Simulation summary

compound	symmetry	theory	remark	energy of mixing from Li4GeO4 and Li4SnO4 in the Cmcm structure [meV/atom]
orthorhombic ordered Li₄Sn₀.₅Ge₀.₅O₄	Amm2, no. 38	LDA	doubtful: it includes the strain energy of another functional's geometry	3.470